DFT results

crystal	symmetry	case	functional	remark	ΔEf [eV]
Y2AuIn8	P4/mmm	neutral Y interstitial, 33-atom cell, from the pure elements	hybrid DFT (HSE06)	doubtful: it includes the strain energy of another functional's geometry	0.0